crystal & case & method & remark & ΔE$_{B}$(O 1s, initial state) with respect to the pristine-film O average [eV] & initial-state chemical shift of the O 1s XPS binding energy from the same atom's defect-free value [eV] \\
\hline
InGaZnO$_{4}$ quenched into the amorphous state at 3 K ps⁻¹ & O atom (bonded to 2 In and 1 Ga; 3.87 Å from the defect) at interstitial H (charge -1; as a hydroxyl; nearest metals Zn at 2.3 Å, Zn at 2.5 Å, In at 2.6 Å, In at 2.6 Å and Ga at 3.0 Å) & r2SCAN meta-GGA & not checked against measurements; a learned potential made the glass; it may ionize in a larger cell; metals trap two of the electrons, and in HSE06 such forms are almost never as stable as charge +1; without the cell's charged background, about 0.2 eV higher per unit of positive charge; with the core hole its sign may differ & -0.06 & 0.10 \\